According to hybrid DFT (HSE06), Be₃LaAs₃ (P-31m, #162) has a calculated E_gap of 0.80 eV.
At the DFT (r2SCAN) level, Tc₃O₈ (Cmmm, #65) shows a calculated E_gap of 0.00 eV.